Compound  Space group  Case  Functional  Result
CuNiO<sub>4</sub>  -  atomically thin sheet, +1% biaxial strain in its plane  PBE+U  calculated energy gap 0.00 eV
SiC  Pmma  -  r2SCAN+D3(BJ)  N(E) within ~0.2 eV of E<sub>F</sub> 0.125 states/eV per atom